Calculated properties

* SnS [Cmc21], sheet, 3 layers: rVV10 ionization potential 4.69 eV [measured: SnS (Pnma): ionisation energy 4.71 eV (single crystal, 300 K, XPS)]
* ordered Cd$_{0.5}$Hg$_{0.5}$S$_{0.5}$Se$_{0.5}$ (11$\bar{2}$0) [P3m1], film thickness 6.3 Å: HSE ionization potential 6.28 eV
* K$_{2}$IrO$_{4}$ (001) [C2/m], film thickness 5.8 Å: r²SCAN ionization potential 3.08 eV
* YBiO$_{2}$I$_{2}$ [P4mm], nanosheet, 2-layer: HSE06+D3 (remark: doubtful) ionization potential 6.79 eV
* ordered Sn$_{0.2}$Ge$_{0.4}$Si$_{0.4}$ (110) [C2/m], H-capped slab of thickness 8.0 Å: DFT-LDA ionization potential 4.91 eV
* ordered In$_{0.4}$Ga$_{0.6}$P$_{0.2}$Sb$_{0.8}$ (11$\bar{2}$0) [R3m], film thickness 6.5 Å: HSE12s+SOC ionization potential 5.10 eV
* Ba$_{2}$HgAsSb (010) [P2$_{1}$/m], film thickness 9.4 Å: HLE16 ionization potential 4.40 eV
* Mg$_{2}$AgInS$_{4}$ (010) [Cm], film thickness 4.1 Å: AM05 ionization potential 5.82 eV
* CaScCuSe$_{3}$ (010) [P2$_{1}$/m], film thickness 7.7 Å: HISS ionization potential 5.97 eV
* Sn$_{2}$Si$_{5}$ (100) [C2/m], H-capped slab of thickness 16.4 Å: r²SCAN ionization potential 4.52 eV
* SrScAgTe3 [P21/m], (010) surface, 8.5 Å film: r²SCAN ionization potential 5.16 eV
* ordered Mg$_{0.5}$Zn$_{0.5}$Se (100) [Pmn2$_{1}$], film thickness 4.1 Å: HLE17 ionization potential 7.58 eV